First-principles data

## terbium platinum germanide (TbPtGe) (Pnma)
r²SCAN results
real part ε1 of the complex permittivity for 633 nm light: 2.7
imaginary permittivity ε″ at 633 nm: 15

## τ-Zr2Ni21B6
r²SCAN results
B0: 242 GPa

## LaRuSbO (P4/nmm), antimony-121 Mössbauer spectra
r²SCAN results
Sb isomer shift δ (vs. InSb): 1.43 mm/s
e²qQ for Sb: 2.77 mm/s
electric field gradient Vzz at Sb: -6.31 ×10²¹ V/m²
asymmetry parameter of the electric field gradient at Sb: 0.00

## La-Au-Sn compound La2Au5Sn3 (C2/c)
r²SCAN results
mean Bader charge on lanthanum atoms: 1.67 e
mean Bader charge on gold atoms: -0.88 e
mean Bader charge on tin atoms: 0.35 e

## K3PtHS2O6Cl2 (Cmc21)
r²SCAN results
bandgap pressure coefficient αP: -19.7 meV/GPa
computed volume deformation potential of the band gap aV: 0.38 eV
computed direct band gap deformation potential ∂Eg,dir/∂ln V: 0.34 eV
inverse volume compressibility: 19.2 GPa

## sodium cerium oxide (Na2CeO3) (C2/m)
r²SCAN results
hull distance: 0.0 meV/atom
energy of cohesion: 5.11 eV/atom
crystallographic density Dx: 4.55 g/cm³

## molybdenum arsenide (Mo2As3) (C2/m)
r²SCAN results
unscreened plasma energy of the conduction electrons: 2.11 eV
lowest principal unscreened plasma frequency: 1.59 eV
lowest plasmon excitation energy: 21.97 eV
opaque-surface solar absorptance α_sol: 52 %
visible transmittance T_vis at a film thickness of 10 nm: 26 %
spectral width of the indefinite-permittivity range: 0.00 eV

## Ga3O3N (P-6)
r²SCAN results
m*_DOS (electrons): 0.26 mₑ
electron effective density of states (Nc) at 300 K: 3.3e+18 cm⁻³
E_CB2 − E_CB1: 2.53 eV
hole effective mass: 4.8 mₑ
hole density-of-states effective mass: 7.3 mₑ
Nv at 300 K: 4.9e+20 cm⁻³